Computed values

crystal, case, functional, remark, reactive adsorption energy (against half a free [AlMe2Cl]2 molecule) [eV]
"AlMe2Cl adsorbed on fluorinated rutile SnO2(110), with 4.7 terminal F and 4.7 bridging F per nm²", "coverage 0.78 per nm², reacted: its Al on 2 F, rearranged, and in the adsorbate 1 Al-C bond opened and 1 C-C bond formed", rev-vdW-DF2//r2SCAN+rVV10, "not checked against measurements; electrons probably enter the slab's conduction band, so it's sensitive to the cell and method; depends on the slab's thickness", -3.20